Simulation summary

Calculations on Ti₄HfRuC₂N₄ (#5) with r2SCAN+SOC (remark: doubtful: it includes the strain energy of another functional's geometry) yield an energy of mixing from Ti2HfCN2 and Ti2RuCN2 in the Imm2 structure of 48.20 meV/atom.